First-principles data

| Crystal | Space group | Theory | Transverse speed of sound in a polycrystal [km/s] | Elastic Debye temperature [K] |
|---|---|---|---|---|
| CrPt10W | #139 | MACE-MPA-0 (machine-learned potential) | 1.881 | 253.9 |
| Y3LuCo4 | Cm | SevenNet-l3i5 (machine-learned potential) | 1.385 | 172.8 |